[r²SCAN+rVV10] In4GaS6 (Cc): electrons per atom (filled shells, In 5s) = 1.2, band centre from the Fermi level (filled shells, In 5s) = -5.71 eV, electrons per atom (filled shells, In 5p) = 1.4, electrons per atom (filled shells, Ga 4s) = 0.9, band centre from the Fermi level (filled shells, Ga 4s) = -9.09 eV, electrons per atom (filled shells, Ga 4p) = 1.7
[r2SCAN] Sc2AsSe (P4/mmm): electrons per atom (filled shells, Se 4p) = 4.7, band centre from the Fermi level (filled shells, Se 4p) = -5.18 eV
[HSE06] LiB(OH)4 (Pbca): computed band gap = 7.6 eV
[r2SCAN] BaIr2SnSb (P21/m): width of hyperbolic range = 0.00 eV, mean interband ε2 from 800 to 2500 nm = 36